Calculated properties

collision-limit rate theory on PW6B95-D3(BJ)//ωB97X-D3(BJ) run on gas-phase formation of WH3Br2 and BH2Br from WH2Br3 and BH3 via ligand exchange (remark: not checked against measurements; no saddle was found, and the real rate may be far lower; strong spin-orbit coupling is left out) finished: log10 of an upper limit on the rate constant (cm³ molecule⁻¹ s⁻¹) at 100 °C in the high-pressure limit = -13.1, log10 of an upper limit on the rate constant (cm³ molecule⁻¹ s⁻¹) at 200 °C in the high-pressure limit = -12.1, log10 of an upper limit on the rate constant (cm³ molecule⁻¹ s⁻¹) at 300 °C in the high-pressure limit = -11.5, log10 of an upper limit on the rate constant (cm³ molecule⁻¹ s⁻¹) at 400 °C in the high-pressure limit = -11.0
rev-vdW-DF2 run on β-phase Si3N4 (0001) surface with areal densities of 6.0 NH2/nm² and 6.0 NH/nm², band of the rock of NH2 bonded to Hf (one mode per cell) at the reacting site before the step N-H* + N-Hf(NH2)3* → (N)2Hf(NH2)2* + NH3 (earlier: HfCl4 binds at N-H and loses Cl as HCl, then NH3 replaces the grafted group's Cl with NH2, releasing HCl (three times)), 1.5 nm² per periodic cell (remark: such values missed their lab check in r2SCAN+rVV10; less sure, as it couples to atoms that were held) finished: harmonic frequency = 620 cm-1
r2SCAN run on C in place of Si at the MoSi2(110) (tetragonal) / TiN(111) (N-terminated) coincidence interface, A = 0.71 nm² per solute, coincidence lattice of 4:9 surface meshes, azimuthal rotation 0.1°, TiN strained by 0.9% and 0.6% (remark: not checked against measurements; an idealized interface, with no sites tried inside the TiN; the fracture surfaces are metastable) finished: energy change on moving a substitutional solute atom from bulk MoSi2 to the TiN fracture surface = -1.72 eV
HSE06 on r²SCAN+rVV10 geometries run on rock salt ZnO with Li on 8.33% of the cation sites and Sc on 8.33% of the cation sites, stress-free, one quasi-random Zn40Li4Sc4O48 cell (remark: not checked against measurements) finished: ΔE_VBM with respect to the wurtzite phase (aligned at anion sites) = -0.09 eV, conduction band edge position relative to the wurtzite conduction band edge, aligned at the anions = 0.40 eV
ωB97M-V/SMD//B3LYP-D4 run on transition state in the aqueous oxidation of the Ge-H bond of GeH2(SiH3)-H (a cluster model of SiGe) by H2O2 with HF, 3 further explicit waters, etchant at 1 mol/L, its parts already together, one-step oxidation; at this point: Ge-O forms, H-O forms, Ge-H breaks, O-O breaks and H transfer (remark: probably too high, as this functional overestimates saddles with a long O-O bond) finished: Ge(central)–H(leaving) Wiberg index = 0.64, IAO atomic charge at the Ge centre = 0.30 e, intrinsic atomic orbital (IAO) charge of the departing hydrogen = 0.02 e, bond order (Wiberg) of the nascent Ge–O bond = 0.12
LAK on r²SCAN geometries run on a-InGaZnO (In:Ga:Zn = 3:1:2), O atom (bonded to 4 In; 2.78 Å from the defect) at an O vacancy holding two H (charge +2; as one H on metal and a hydroxyl; the missing O was bonded to 4 In; nearest metals In at 2.1 Å, In at 2.3 Å, In at 2.3 Å, In at 2.6 Å and Ga at 3.5 Å) (remark: such values missed their lab check; a learned potential made the glass) finished: ¹⁷O quadrupolar coupling constant C_Q = 1.07 MHz
r2SCAN run on low-density a-InGaZnO4 model with ρ = 5.53 g·cm⁻³, In atom (with a share of the trapped electrons; neighbours O at 2.09, 2.23, 2.31 and 2.42 Å; nearest metal Zn at 2.79 Å; 1.69 Å from the defect) at an O vacancy with one H 2.7 Å away (charge -1; as H on metal; the missing O was bonded to 2 In and 1 Zn; the metals nearest to the vacant site are Zn at 1.7 Å, In at 1.7 Å, In at 2.3 Å, Zn at 3.2 Å and In at 3.3 Å) (remark: not checked against measurements; a learned potential made the glass; metals trap two of the electrons, and in HSE06 such forms are almost never as stable as charge +1; without the cell's charged background, about 0.2 eV higher per unit of positive charge; with the core hole its sign may differ) finished: In 1s binding energy shift in the initial-state approximation, relative to the In mean in the pristine film = 0.07 eV, initial-state contribution to the In 1s binding energy shift, referenced to the same atom with no defect present = 0.03 eV
LAK on r²SCAN geometries run on non-crystalline In-Zn oxide of metal composition In:Zn = 1:5, Zn atom (bonded to 3 O; to 4 O without the defect; 3.51 Å from the defect) at an O vacancy holding one H (charge -1; as H on metal; the missing O was bonded to 1 In and 3 Zn; nearest metals Zn at 1.9 Å, Zn at 2.0 Å, Zn at 2.1 Å, In at 2.6 Å and Zn at 3.1 Å) (remark: such values missed their lab check; a learned potential made the glass; metals trap two of the electrons, and in HSE06 such forms are almost never as stable as charge +1) finished: C_Q(⁶⁷Zn) = 13.8 MHz
ωB97X-D3(BJ) run on gas-phase oxidative addition IrCp(CO) + Cl2 → IrCpCl2(CO) finished: atomic charge of Ir in the first reactant from Hirshfeld population analysis = 0.03 e, Cl–Cl distance of the second reactant's reacting bond = 1.98 Å, Mayer bond index of the reacting Cl–Cl bond of the second reactant = 1.10, net atomic charge of the reacting Cl in reactant 2 by Hirshfeld partitioning = 0 e
HSE06 on r²SCAN+rVV10 geometries run on rock-salt GaN co-doped with 2.08 at.% Li and 4.17 at.% Si (cation basis), fully relaxed, single Ga45Si2LiN48 SQS (remark: this method missed its lab check) finished: calculated E_gap (counting any defect levels) = 1.98 eV
DD-r²SCAN run on Hf1 O4 Zr1 (Pc, No. 7), substitutional C impurity at the O site (C_O), O position, neighbour shell 2 Hf + 2 Zr averaging 2.19 Å, spin moment 0 μB at q = +4, 1 μB at q = +3, metastable at q = +4 (remark: it has rearranged away from the named sites; the host also self-traps holes; such barriers missed their lab check, and real ones can be far lower) finished: E_b,p (classical, CC diagram, q = +3 before capture) = 0.32 eV, activation barrier for capture of a hole at charge +3, Marcus model = 0.24 eV
PBEsol on rescaled r²SCAN geometries run on cubic Pd (Fm-3m, No. 225), F interstitial defect (F_i), at 1 bar F2, assuming no compound formation (remark: not checked against measurements; run without spin, though r2SCAN would give the crystal moments) finished: base-10 logarithm of the solid solubility of fluorine at 100 °C in atoms per matrix atom = -27.3, base-10 logarithm of the solid solubility of fluorine at 400 °C in atoms per matrix atom = -16.9, base-10 logarithm of the solid solubility of fluorine at 800 °C in atoms per matrix atom = -12.0
r²SCAN on r²SCAN+rVV10 geometries run on bare (-111) surface of monoclinic HfO2, F atom (bonded to Si; F-Si 1.63 Å) of intact adsorbed SiF4, areal coverage of 0.76 per square nanometer (remark: at best metastable, as a reacted form is lower) finished: Bader charge on F in the ground state = -0.85 e, final-state Bader charge of F, including the core-hole charge = -0.02 e, Bader electrons gained by the adsorbate upon core-hole creation (overestimates the charge transfer) = 0.13
optB88-vdW//rev-vdW-DF2 run on Co(iPr-dad)2 adsorbed on Si-terminated CoSi2(111) precovered with 16.1 Si per nm², 1.49 nm² cell, iPr-dad: 1,4-diisopropyl-1,4-diazabutadiene (remark: the same calculation in rev-vdW-DF2 missed its lab check on clean surfaces; it binds differently on the clean surface) finished: shift in adsorption energy vs. the clean surface (positive if weaker) = -0.10 eV
r2SCAN run on interstitial Ta in amorphous Zr41Si11N48, largest-void insertion with ionic relaxation, mean of the per-site values (remark: this method missed its lab check; a learned potential made the glass; other atoms move most in some hops; some hops don't start from their lowest state; the glass settled further at some sites; single hops understate the barrier to diffusion) finished: min E_m (single hop) = 1.33 eV, E_sol(TS) of the lowest-barrier hop, ref. bulk Ta = 1.88 eV
binary-encounter-Bethe (BEB) theory on Hartree-Fock orbitals with an ωB97M-V threshold run on gaseous PF2Br, name: bromodifluorophosphine (remark: this method missed its lab check) finished: maximum total ionisation cross section by electron impact = 8.02 Å²